Relaxed structures from a DFT study of Ge on C's site at the Frank partial of interstitial type in C (Fd-3m)

They can include metastable forms and reference structures, such as a clean host or a free molecule. Learned potentials proposed many of the starting structures, and made any amorphous part.

The defect in the dipole's cell (C623Ge), relaxed in r2SCAN:
624
Lattice="13.1884 -13.3421 0.0001 13.2961 13.3421 0.0001 0 0 10.0687" pbc="T T T"
C 16.67 -8.151 0.004
C 16.696 -6.622 0.028
C 12.283 -6.46 0.007
C 9.33 -6.071 0.002
C 13.758 -5.958 0.022
C 9.313 -4.506 0.027
C 13.769 -4.419 0.05
C 10.791 -3.917 0.046
C 15.329 3.916 0.042
C 12.341 4.413 0.041
C 16.807 4.512 0.024
C 9.4 6.63 0.03
C 9.43 8.16 0.005
C 18.175 -6.249 0.05
C 18.204 -4.684 0.068
C 19.679 -4.315 0.071
C 15.264 -3.95 0.067
C 19.733 -2.735 0.09
C 15.287 -2.387 0.098
C 10.781 -2.348 0.079
C 7.78 -1.945 0.083
C 16.788 -1.919 0.127
C 12.289 -1.82 0.087
C 12.302 -0.256 0.113
C 13.81 0.246 0.111
C 13.825 1.806 0.082
C 9.316 1.92 0.127
C 18.33 1.951 0.083
C 15.333 2.345 0.076
C 10.819 2.384 0.097
C 6.365 2.743 0.091
C 10.84 3.95 0.064
C 6.417 4.325 0.071
C 7.892 4.691 0.069
C 7.914 6.258 0.051
C 16.782 -0.303 0.191
C 9.325 0.303 0.192
C 7.85 -0.166 0.295
C 18.256 0.169 0.295
C 5.33 -0.901 1.007
C 20.773 0.915 1.007
C 23.57 -1.238 1.137
C 3.876 -0.721 1.071
C 22.236 -0.698 1.092
C 3.865 0.714 1.093
C 22.227 0.737 1.072
C 2.531 1.262 1.142
C 24.911 1.283 1.15
C 14.491 12.078 1.15
C 12.996 -12.571 1.156
C 15.846 -10.582 1.204
C 11.586 -10.525 1.189
C 13.007 -10.004 1.203
C 8.637 -8.696 1.218
C 13.013 -8.49 1.233
C 10.092 -8.066 1.231
C 14.473 -8.01 1.248
C 7.138 -6.304 1.241
C 7.118 -4.748 1.244
C 4.124 -3.134 1.188
C 21.944 -3.101 1.221
C 23.44 -2.73 1.195
C 5.55 -2.389 1.182
C 20.558 2.402 1.182
C 4.152 3.116 1.223
C 21.987 3.149 1.19
C 18.998 4.76 1.244
C 18.98 6.317 1.24
C 11.633 6.485 1.226
C 16.059 6.545 1.244
C 11.637 8.024 1.242
C 16.025 8.079 1.227
C 13.097 8.505 1.228
C 17.477 8.71 1.217
C 13.1 10.022 1.201
C 14.522 10.541 1.187
C 13.109 12.591 1.155
C 17.388 -8.725 1.259
C 18.895 -6.846 1.306
C 10.073 -6.535 1.256
C 14.49 -6.488 1.275
C 15.973 -6.055 1.293
C 11.542 -5.963 1.271
C 20.401 -4.927 1.307
C 15.996 -4.505 1.319
C 11.536 -4.417 1.299
C 17.484 -4.087 1.337
C 8.566 -4.036 1.289
C 13.028 -3.895 1.314
C 8.534 -2.419 1.331
C 13.036 -2.342 1.341
C 10.034 -1.834 1.348
C 16.078 1.834 1.347
C 13.082 2.323 1.329
C 17.578 2.424 1.331
C 13.094 3.86 1.294
C 17.549 4.043 1.288
C 8.611 4.091 1.336
C 14.588 4.413 1.29
C 10.103 4.507 1.317
C 5.687 4.938 1.307
C 14.609 5.971 1.251
C 10.125 6.056 1.289
C 7.171 6.858 1.304
C 8.705 8.737 1.259
C 17.522 -2.495 1.375
C 19.018 -2.088 1.421
C 14.545 -1.845 1.358
C 14.552 -0.275 1.381
C 10.059 -0.238 1.412
C 16.049 0.237 1.412
C 11.557 0.27 1.381
C 11.563 1.839 1.355
C 7.081 2.093 1.421
C 8.578 2.497 1.375
C 18.985 -0.427 1.664
C 7.119 0.432 1.666
C 5.73 -0.067 2.157
C 20.372 0.079 2.155
C 21.468 -1.034 2.342
C 4.633 1.047 2.342
C 13.671 -12.06 2.418
C 3.359 -2.727 2.433
C 3.25 -1.241 2.361
C 1.862 -0.747 2.395
C 24.25 -0.739 2.402
C 1.854 0.761 2.403
C 24.244 0.768 2.396
C 22.854 1.257 2.362
C 22.751 2.743 2.435
C 12.465 5.887 2.358
C 10.938 10.088 2.448
C 12.435 12.084 2.416
C 13.711 -10.523 2.456
C 10.865 -10.03 2.454
C 15.153 -10.044 2.469
C 10.837 -8.526 2.483
C 15.19 -8.544 2.501
C 16.67 -8.151 2.521
C 12.285 -7.985 2.497
C 7.871 -6.74 2.499
C 16.696 -6.622 2.547
C 12.283 -6.46 2.524
C 9.33 -6.071 2.519
C 13.759 -5.958 2.54
C 9.312 -4.506 2.544
C 6.382 -4.319 2.491
C 6.323 -2.761 2.478
C 21.238 -2.506 2.476
C 4.857 2.518 2.476
C 19.787 2.773 2.477
C 19.731 4.331 2.491
C 12.367 4.383 2.525
C 16.804 4.513 2.543
C 21.189 5.066 2.485
C 16.79 6.081 2.516
C 7.879 6.262 2.549
C 13.872 6.457 2.484
C 9.342 6.627 2.534
C 18.247 6.752 2.499
C 13.827 7.999 2.488
C 9.418 8.167 2.522
C 18.22 8.289 2.484
C 15.275 8.541 2.48
C 10.903 8.606 2.484
C 15.246 10.047 2.452
C 12.396 10.55 2.451
C 18.175 -6.248 2.568
C 18.204 -4.684 2.586
C 13.77 -4.419 2.567
C 19.677 -4.314 2.588
C 10.791 -3.917 2.563
C 15.264 -3.95 2.584
C 19.733 -2.733 2.608
C 15.287 -2.386 2.615
C 10.781 -2.348 2.596
C 7.78 -1.945 2.6
C 16.788 -1.918 2.644
C 12.289 -1.819 2.605
C 12.302 -0.253 2.631
C 13.808 0.251 2.631
C 13.823 1.814 2.602
C 9.312 1.915 2.644
C 18.33 1.952 2.6
C 15.332 2.347 2.595
C 10.818 2.384 2.614
C 6.361 2.738 2.608
C 10.835 3.948 2.577
C 15.327 3.917 2.561
C 6.41 4.32 2.587
C 7.879 4.684 2.581
C 16.781 -0.302 2.709
C 9.325 0.301 2.708
C 7.848 -0.169 2.812
C 18.256 0.169 2.812
C 5.329 -0.903 3.525
C 20.773 0.915 3.524
C 3.875 -0.722 3.589
C 22.236 -0.698 3.611
C 3.865 0.714 3.611
C 22.227 0.737 3.589
C 12.997 -12.57 3.674
C 15.846 -10.582 3.722
C 11.586 -10.524 3.706
C 13.007 -10.004 3.721
C 8.636 -8.696 3.735
C 13.013 -8.49 3.75
C 10.092 -8.066 3.748
C 4.122 -3.135 3.707
C 21.944 -3.099 3.741
C 23.439 -2.735 3.721
C 5.55 -2.39 3.699
C 23.571 -1.24 3.66
C 2.531 1.262 3.66
C 24.911 1.283 3.668
C 20.558 2.402 3.699
C 4.152 3.116 3.741
C 21.987 3.149 3.707
C 16.019 8.077 3.747
C 13.11 8.551 3.746
C 17.475 8.709 3.735
C 13.121 10.048 3.719
C 14.532 10.557 3.705
C 14.496 12.085 3.667
C 13.11 12.593 3.673
C 17.389 -8.725 3.778
C 14.473 -8.01 3.765
C 18.898 -6.847 3.829
C 10.073 -6.535 3.772
C 14.49 -6.488 3.793
C 7.138 -6.304 3.758
C 15.973 -6.055 3.81
C 11.542 -5.963 3.788
C 20.399 -4.926 3.826
C 7.117 -4.748 3.761
C 21.89 -4.602 3.777
C 15.996 -4.505 3.837
C 11.537 -4.417 3.816
C 8.566 -4.036 3.807
C 13.028 -3.895 3.831
C 8.534 -2.419 3.849
C 17.577 2.425 3.848
C 13.094 3.89 3.831
C 17.548 4.044 3.806
C 14.583 4.416 3.816
C 10.052 4.476 3.839
C 18.997 4.76 3.761
C 5.689 4.937 3.827
C 9.901 6.006 3.815
C 14.58 5.963 3.788
C 18.979 6.316 3.758
Ge 11.613 6.47 3.796
C 16.045 6.544 3.772
C 7.174 6.861 3.829
C 11.629 8.232 3.755
C 17.484 -4.087 3.855
C 17.522 -2.495 3.893
C 13.036 -2.341 3.858
C 19.018 -2.087 3.939
C 10.034 -1.833 3.865
C 14.545 -1.844 3.875
C 14.552 -0.274 3.899
C 10.059 -0.237 3.93
C 16.048 0.237 3.93
C 11.557 0.273 3.899
C 11.563 1.845 3.875
C 16.077 1.834 3.865
C 7.073 2.08 3.941
C 13.077 2.338 3.858
C 8.563 2.481 3.894
C 8.587 4.055 3.856
C 18.985 -0.427 4.181
C 7.114 0.428 4.185
C 5.729 -0.071 4.676
C 20.372 0.08 4.673
C 13.671 -12.06 4.937
C 3.25 -1.241 4.88
C 21.468 -1.034 4.86
C 1.862 -0.747 4.915
C 24.25 -0.738 4.923
C 1.854 0.76 4.922
C 24.244 0.768 4.914
C 4.633 1.046 4.86
C 22.854 1.257 4.879
C 12.434 12.084 4.938
C 13.711 -10.523 4.974
C 10.865 -10.03 4.971
C 15.153 -10.044 4.987
C 10.837 -8.526 5
C 15.19 -8.544 5.018
C 16.67 -8.151 5.039
C 12.285 -7.985 5.014
C 7.871 -6.74 5.016
C 12.283 -6.46 5.041
C 9.33 -6.071 5.036
C 6.382 -4.319 5.008
C 6.322 -2.761 4.995
C 3.359 -2.728 4.953
C 21.238 -2.506 4.995
C 4.857 2.518 4.995
C 22.751 2.743 4.952
C 19.787 2.773 4.995
C 19.731 4.331 5.008
C 21.189 5.066 5.002
C 16.79 6.08 5.038
C 18.247 6.752 5.017
C 13.826 7.998 5.02
C 9.418 8.167 5.037
C 18.22 8.289 5.002
C 15.275 8.54 5.001
C 10.902 8.605 5.029
C 15.245 10.047 4.971
C 10.938 10.088 5.006
C 12.396 10.549 4.977
C 16.696 -6.622 5.065
C 18.175 -6.248 5.088
C 13.759 -5.958 5.057
C 18.204 -4.684 5.104
C 9.312 -4.506 5.061
C 13.77 -4.418 5.084
C 19.677 -4.314 5.107
C 10.791 -3.917 5.08
C 15.264 -3.95 5.101
C 19.733 -2.733 5.126
C 15.287 -2.386 5.132
C 10.781 -2.347 5.114
C 7.78 -1.945 5.118
C 12.289 -1.819 5.122
C 12.301 -0.253 5.149
C 13.808 0.251 5.148
C 13.823 1.814 5.124
C 18.33 1.952 5.117
C 15.332 2.347 5.114
C 10.817 2.384 5.135
C 6.361 2.737 5.127
C 10.835 3.946 5.111
C 15.327 3.917 5.083
C 6.411 4.32 5.11
C 12.367 4.38 5.128
C 16.804 4.512 5.062
C 7.879 4.683 5.11
C 7.879 6.262 5.108
C 13.871 6.455 5.081
C 9.341 6.626 5.08
C 16.788 -1.918 5.161
C 16.781 -0.302 5.226
C 9.324 0.302 5.227
C 9.312 1.915 5.163
C 12.462 5.881 5.238
C 7.848 -0.168 5.33
C 18.256 0.169 5.329
C 5.33 -0.902 6.042
C 20.773 0.915 6.042
C 3.876 -0.722 6.108
C 22.236 -0.697 6.13
C 3.865 0.714 6.129
C 22.227 0.737 6.107
C 12.997 -12.571 6.192
C 15.846 -10.582 6.24
C 11.586 -10.525 6.224
C 13.007 -10.004 6.238
C 4.124 -3.135 6.225
C 23.439 -2.73 6.248
C 5.55 -2.389 6.217
C 23.57 -1.237 6.183
C 2.531 1.262 6.178
C 24.911 1.283 6.186
C 20.558 2.402 6.217
C 21.987 3.149 6.224
C 13.1 10.022 6.239
C 14.522 10.541 6.224
C 14.491 12.077 6.185
C 13.109 12.591 6.192
C 8.637 -8.696 6.252
C 17.388 -8.725 6.296
C 13.013 -8.49 6.267
C 10.092 -8.066 6.265
C 14.473 -8.01 6.282
C 10.073 -6.535 6.289
C 14.49 -6.488 6.31
C 7.138 -6.304 6.275
C 15.973 -6.055 6.328
C 11.542 -5.963 6.305
C 20.401 -4.927 6.346
C 7.118 -4.748 6.279
C 11.536 -4.417 6.333
C 8.567 -4.036 6.324
C 13.028 -3.895 6.348
C 21.944 -3.101 6.261
C 4.152 3.116 6.259
C 17.549 4.043 6.324
C 14.588 4.413 6.341
C 18.998 4.76 6.279
C 5.688 4.937 6.346
C 14.608 5.97 6.324
C 10.124 6.055 6.334
C 18.98 6.316 6.276
C 16.059 6.544 6.301
C 11.636 8.022 6.286
C 16.024 8.078 6.267
C 13.096 8.504 6.269
C 8.705 8.737 6.295
C 17.477 8.709 6.253
C 18.896 -6.847 6.352
C 15.996 -4.505 6.354
C 17.484 -4.088 6.372
C 17.522 -2.495 6.41
C 8.534 -2.42 6.366
C 13.036 -2.341 6.375
C 10.034 -1.834 6.383
C 14.545 -1.845 6.392
C 14.552 -0.275 6.417
C 10.059 -0.238 6.448
C 16.049 0.237 6.447
C 11.556 0.27 6.418
C 11.563 1.839 6.396
C 16.078 1.834 6.383
C 13.082 2.323 6.389
C 17.578 2.424 6.366
C 8.578 2.496 6.412
C 13.094 3.86 6.369
C 8.611 4.09 6.375
C 10.102 4.505 6.359
C 11.632 6.483 6.361
C 7.172 6.858 6.354
C 19.019 -2.088 6.456
C 7.081 2.093 6.458
C 18.985 -0.428 6.699
C 7.119 0.433 6.701
C 5.731 -0.067 7.192
C 20.372 0.079 7.19
C 3.25 -1.242 7.397
C 21.467 -1.035 7.377
C 1.86 -0.751 7.431
C 24.251 -0.739 7.44
C 1.853 0.759 7.439
C 24.245 0.768 7.432
C 4.635 1.048 7.377
C 22.855 1.256 7.397
C 13.671 -12.06 7.454
C 13.711 -10.523 7.491
C 10.865 -10.03 7.488
C 15.153 -10.044 7.504
C 10.837 -8.526 7.517
C 15.189 -8.544 7.536
C 12.285 -7.985 7.531
C 7.872 -6.74 7.533
C 6.383 -4.318 7.525
C 6.323 -2.76 7.512
C 3.358 -2.728 7.469
C 21.238 -2.508 7.512
C 4.86 2.52 7.512
C 22.751 2.742 7.469
C 19.788 2.773 7.512
C 19.733 4.331 7.525
C 21.19 5.066 7.519
C 18.251 6.752 7.536
C 13.827 7.996 7.534
C 18.222 8.29 7.52
C 15.275 8.539 7.518
C 10.914 8.557 7.535
C 15.244 10.044 7.488
C 10.949 10.06 7.505
C 12.394 10.539 7.491
C 12.433 12.078 7.454
C 16.67 -8.151 7.557
C 16.696 -6.622 7.583
C 12.283 -6.46 7.558
C 18.175 -6.249 7.606
C 9.33 -6.071 7.553
C 13.758 -5.958 7.574
C 18.204 -4.685 7.622
C 9.313 -4.506 7.578
C 13.769 -4.419 7.601
C 19.679 -4.316 7.624
C 15.264 -3.95 7.618
C 10.791 -3.917 7.597
C 19.733 -2.734 7.644
C 15.287 -2.387 7.649
C 10.781 -2.348 7.631
C 7.78 -1.945 7.635
C 12.289 -1.82 7.639
C 13.824 1.806 7.644
C 18.33 1.951 7.634
C 15.333 2.345 7.633
C 6.365 2.743 7.644
C 10.84 3.949 7.623
C 15.329 3.916 7.601
C 6.417 4.324 7.625
C 12.341 4.413 7.61
C 16.807 4.512 7.581
C 7.892 4.691 7.623
C 12.349 5.964 7.604
C 16.798 6.082 7.557
C 7.914 6.257 7.606
C 13.838 6.468 7.567
C 9.4 6.629 7.583
C 9.429 8.16 7.555
C 16.788 -1.919 7.678
C 12.302 -0.256 7.666
C 16.782 -0.303 7.743
C 13.81 0.246 7.668
C 9.325 0.303 7.744
C 9.316 1.92 7.68
C 10.819 2.384 7.651
C 7.85 -0.166 7.847
C 18.256 0.169 7.846
C 5.33 -0.901 8.559
C 3.876 -0.721 8.624
C 22.237 -0.701 8.645
C 3.866 0.714 8.646
C 22.228 0.735 8.624
C 20.774 0.914 8.558
C 12.996 -12.572 8.708
C 11.586 -10.524 8.741
C 4.123 -3.135 8.741
C 5.55 -2.389 8.734
C 23.572 -1.246 8.694
C 2.532 1.261 8.695
C 24.911 1.283 8.702
C 20.559 2.402 8.734
C 21.987 3.148 8.741
C 14.521 10.54 8.74
C 14.49 12.076 8.702
C 13.109 12.589 8.708
C 15.847 -10.582 8.756
C 13.007 -10.004 8.755
C 8.637 -8.696 8.769
C 17.39 -8.724 8.812
C 13.013 -8.49 8.784
C 10.092 -8.066 8.782
C 14.472 -8.01 8.799
C 10.073 -6.536 8.807
C 14.489 -6.488 8.827
C 7.14 -6.304 8.792
C 15.971 -6.055 8.845
C 11.542 -5.963 8.823
C 7.119 -4.748 8.796
C 8.567 -4.036 8.841
C 21.948 -3.105 8.775
C 23.445 -2.746 8.756
C 4.153 3.116 8.776
C 17.552 4.042 8.841
C 19 4.76 8.796
C 14.578 5.971 8.822
C 10.128 6.061 8.845
C 18.985 6.317 8.792
C 11.619 6.493 8.828
C 16.049 6.546 8.807
C 11.633 8.02 8.799
C 16.023 8.078 8.782
C 13.095 8.503 8.783
C 8.71 8.734 8.812
C 17.477 8.709 8.769
C 13.099 10.019 8.754
C 18.905 -6.848 8.863
C 20.406 -4.929 8.861
C 15.996 -4.505 8.871
C 11.536 -4.417 8.85
C 17.484 -4.088 8.889
C 13.028 -3.896 8.865
C 17.522 -2.495 8.927
C 8.534 -2.419 8.883
C 13.036 -2.343 8.893
C 10.034 -1.834 8.899
C 14.546 -1.847 8.909
C 14.553 -0.279 8.933
C 11.557 0.27 8.934
C 11.563 1.841 8.91
C 16.08 1.832 8.899
C 13.076 2.334 8.893
C 17.579 2.423 8.882
C 8.58 2.499 8.928
C 13.083 3.89 8.865
C 8.615 4.093 8.89
C 14.579 4.419 8.85
C 10.105 4.508 8.872
C 5.692 4.938 8.861
C 7.19 6.856 8.863
C 19.018 -2.088 8.972
C 10.059 -0.237 8.964
C 16.05 0.235 8.964
C 7.083 2.095 8.974
C 18.985 -0.428 9.215
C 7.119 0.434 9.218
C 5.731 -0.067 9.708
C 20.372 0.079 9.706
C 3.25 -1.241 9.913
C 21.467 -1.035 9.893
C 1.86 -0.751 9.947
C 24.245 0.768 9.947
C 4.635 1.048 9.894
C 22.855 1.256 9.913
C 13.671 -12.06 9.97
C 13.711 -10.523 10.008
C 10.865 -10.03 10.005
C 15.153 -10.044 10.02
C 10.837 -8.526 10.035
C 12.285 -7.985 10.049
C 6.383 -4.318 10.042
C 6.324 -2.76 10.029
C 3.358 -2.728 9.985
C 21.238 -2.508 10.027
C 24.251 -0.74 9.953
C 1.854 0.759 9.955
C 4.86 2.52 10.028
C 22.751 2.742 9.986
C 19.788 2.773 10.029
C 19.733 4.331 10.042
C 21.19 5.066 10.036
C 18.251 6.752 10.048
C 13.827 7.997 10.045
C 18.222 8.29 10.035
C 15.276 8.54 10.033
C 15.244 10.044 10.004
C 10.95 10.06 10.019
C 12.394 10.539 10.006
C 12.433 12.078 9.97
C 15.189 -8.544 10.052
C 7.872 -6.74 10.051
C 12.349 5.964 10.062
C 16.798 6.082 10.065
C 13.837 6.469 10.067
C 10.914 8.557 10.051
